gaseous PtCl4, name: platinum tetrachloride
functional: r2SCAN-D4//ωB97X-D3(BJ)
remark: the singlet is spin-contaminated, so the true gap is probably about twice this
singlet–triplet electronic energy gap (E_S − E_T): 0.08 eV

gaseous RuF(CO)⁺, triplet, cation of: carbonylfluororuthenium
functional: PBE0-D3(BJ)//ωB97X-D3(BJ)
remark: the singlet is spin-contaminated, so the true gap is probably about twice this; a ground state's spin is unsure
singlet–triplet electronic energy gap (E_S − E_T): 0.37 eV

gaseous TaF(NH2)⁺, triplet, cation of: amidofluorotantalum
functional: B2GP-PLYP-D3(BJ)//ωB97X-D3(BJ)
remark: the singlet is spin-contaminated, so the true gap is probably about twice this; a ground state's spin is unsure
singlet–triplet electronic energy gap (E_S − E_T): 0.13 eV

gaseous Ni(O2CH)⁻, triplet, anion of: (formato)nickel
functional: ωB97M-V//ωB97X-D3(BJ)
remark: the singlet is spin-contaminated, so the true gap is probably about twice this; a ground state's spin is unsure
singlet–triplet electronic energy gap (E_S − E_T): 0.05 eV

gaseous RhCl(NH2)⁻, triplet, anion of: amidochlororhodium
functional: B2GP-PLYP-D3(BJ)//ωB97X-D3(BJ)
remark: the singlet is spin-contaminated, so the true gap is probably about twice this
singlet–triplet electronic energy gap (E_S − E_T): 0.32 eV

gaseous WFCl, name: chlorofluorotungsten
functional: B2GP-PLYP-D3(BJ)//ωB97X-D3(BJ)
remark: the singlet is spin-contaminated, so the true gap is probably about twice this; a ground state's spin is unsure
singlet–triplet electronic energy gap (E_S − E_T): 0.28 eV

gaseous RuMeF3, name: trifluoro(methyl)ruthenium
functional: PBE0-D3(BJ)//ωB97X-D3(BJ)
remark: a ground state's spin is unsure
singlet–triplet electronic energy gap (E_S − E_T): 0.19 eV

gaseous Ni(acac)⁻, triplet, anion of: (acetylacetonato)nickel
functional: r2SCAN-D4//ωB97X-D3(BJ)
remark: the singlet is spin-contaminated, so the true gap is probably about twice this
singlet–triplet electronic energy gap (E_S − E_T): 0.26 eV

gaseous P(OMe), name: methoxophosphorus
functional: PBE0-D3(BJ)//ωB97X-D3(BJ)
remark: the singlet is spin-contaminated, so the true gap is probably about twice this
singlet–triplet electronic energy gap (E_S − E_T): 0.25 eV

gaseous Ir(chd)⁻, triplet, anion of: (1,3-cyclohexadiene)iridium
functional: r2SCAN-D4//ωB97X-D3(BJ)
singlet–triplet electronic energy gap (E_S − E_T): 0.26 eV

gaseous WSF⁻, triplet, anion of: fluorosulfidotungsten
functional: ωB97M-V//ωB97X-D3(BJ)
remark: the singlet is spin-contaminated, so the true gap is probably about twice this; a ground state's spin is unsure
singlet–triplet electronic energy gap (E_S − E_T): 0.37 eV

gaseous CuS⁺, triplet, cation of: copper monosulfide
functional: PBE0-D3(BJ)//ωB97X-D3(BJ)
remark: the singlet is spin-contaminated, so the true gap is probably about twice this
singlet–triplet electronic energy gap (E_S − E_T): 0.36 eV

gaseous TaHCl3⁻, triplet, anion of: trichlorohydridotantalum
functional: r2SCAN-D4//ωB97X-D3(BJ)
remark: the singlet is spin-contaminated, so the true gap is probably about twice this
singlet–triplet electronic energy gap (E_S − E_T): 0.31 eV

gaseous Sn(acac)⁻, triplet, anion of: (acetylacetonato)tin
functional: r2SCAN-D4//ωB97X-D3(BJ)
remark: the singlet is spin-contaminated, so the true gap is probably about twice this; a ground state's spin is unsure
singlet–triplet electronic energy gap (E_S − E_T): 0.04 eV

gaseous RuCl2Br⁺, triplet, cation of: bromodichlororuthenium
functional: r2SCAN-D4//ωB97X-D3(BJ)
remark: the singlet is spin-contaminated, so the true gap is probably about twice this; a ground state's spin is unsure
singlet–triplet electronic energy gap (E_S − E_T): 0.37 eV

gaseous Cu(CO)2⁻, triplet, anion of: dicarbonylcopper
functional: ωB97M-V//ωB97X-D3(BJ)
remark: the singlet is spin-contaminated, so the true gap is probably about twice this
singlet–triplet electronic energy gap (E_S − E_T): 0.12 eV